Q: What does TM give for a neutral Pd vacancy (7-fold site) in Pd2Te3 (space group P-3m1) (30-atom cell)?
A: The mean density of states in a window of roughly ±0.4 eV centred on E$_F$ is 0.535 states/eV per atom.

Q: What does rev-vdW-DF2 give for Pd$_9$AuSn$_2$ (space group P4/mmm)?
A: The mean density of states in a window of roughly ±0.4 eV centred on E$_F$ is 0.814 states/eV per atom.

Task: estimate the DFT-HSE06 result for substitutional As on the Ge site (site 7 of 9) in Sn$_5$Ge$_9$ (space group Imm2) (1-in-18 replacement).
Answer: mean density of states in a window of roughly ±0.4 eV centred on E$_F$ 0.147 states/eV per atom

Task: estimate the DFT-r2SCAN result for substitutional O on the C site in AlNbCN (space group P3m1) (1-in-9 replacement).
Answer: mean density of states in a window of roughly ±0.4 eV centred on E$_F$ 0.384 states/eV per atom

Q: What does DFT-HSE06 give for substitutional Zn on the In site in inverse perovskite Sc$_3$InN (1-in-7 replacement)?
A: The mean density of states in a window of roughly ±0.4 eV centred on E$_F$ is 0.370 states/eV per atom.

Task: estimate the DFT-HSE06 result for substitutional Mn on the Ni site (next to 1 Ge, 3 Ni, 6 Ru and 4 Si) in Ru$_2$Ni$_5$Ge$_2$Si$_2$ (space group P3m1) (1-in-15 replacement).
Answer: mean density of states in a window of roughly ±0.4 eV centred on E$_F$ 0.277 states/eV per atom, spin polarisation in the vicinity of the Fermi level -11.03 %, total magnetic moment per cell 6.206 Bohr magnetons and maximum local spin moment 3.845 Bohr magnetons

Task: estimate the r²SCAN+D3(BJ) result for Cl substituting for O (site 5 of 7) in LaTi3O7 (space group P21/m) (1 in 28) (remark: doubtful: a missing or small moment may come from starting with too little spin, or none).
Answer: mean density of states in a window of roughly ±0.4 eV centred on E$_F$ 0.381 states/eV per atom

Task: estimate the DFT-r2SCAN result for substitutional Au on the Pt site in TiCo$_2$Pt (space group P4/mmm) (12.5% Au substitution).
Answer: mean density of states in a window of roughly ±0.4 eV centred on E$_F$ 0.513 states/eV per atom, spin polarisation in the vicinity of the Fermi level -80.29 %, total magnetic moment per cell 13.62 Bohr magnetons and maximum local spin moment 1.379 Bohr magnetons

Task: estimate the DFT-PBEsol result for substitutional Ge on the C site (site 3 of 3) in Sn$_3$Si$_4$C$_3$ (space group P1) (1-in-9 replacement).
Answer: mean density of states in a window of roughly ±0.4 eV centred on E$_F$ 0.177 states/eV per atom

Task: estimate the DFT (LDA) result for a neutral Sc-on-Sb antisite in Sc10Ga3Sb3 (space group P-62m) (32-atom cell).
Answer: mean density of states in a window of roughly ±0.4 eV centred on E$_F$ 0.979 states/eV per atom

Q: What does DFT-HSE06 give for Cu$_8$Ge (space group I4/mmm)?
A: The mean density of states in a window of roughly ±0.4 eV centred on E$_F$ is 0.238 states/eV per atom.

Task: estimate the DFT-r2SCAN result for Pt$_3$Cu$_2$Al$_3$ (space group P4mm).
Answer: mean density of states in a window of roughly ±0.4 eV centred on E$_F$ 0.342 states/eV per atom

Q: What does DFT-PBEsol give for ordered Mo$_{0.5}$W$_{0.5}$Ni$_3$Ga$_2$ (space group I4/mmm)?
A: The mean density of states in a window of roughly ±0.4 eV centred on E$_F$ is 0.662 states/eV per atom and the E$_{mix}$ (ref. WNi$_3$Ga$_2$ and MoNi$_3$Ga$_2$, both P4/mmm) is -1.651 meV atom⁻¹.

Q: What does r²SCAN+rVV10 give for Rh$_4$Pd (space group Immm)?
A: The mean density of states in a window of roughly ±0.4 eV centred on E$_F$ is 1.439 states/eV per atom.

Task: estimate the DFT-PBEsol result for a neutral vacancy on the Ca sublattice in Ca$_2$Pt$_3$PdGe$_4$ (space group P$\bar{4}$m2) (30-site supercell) (remark: doubtful: it relaxed to a cell whose proportions differ from the given one's by over 8%).
Answer: mean density of states in a window of roughly ±0.4 eV centred on E$_F$ 0.486 states/eV per atom

Task: estimate the DFT-r2SCAN result for Mo substituting for Ta (site 3 of 3) in VTaC2 (space group P3) (1 in 9).
Answer: mean density of states in a window of roughly ±0.4 eV centred on E$_F$ 0.454 states/eV per atom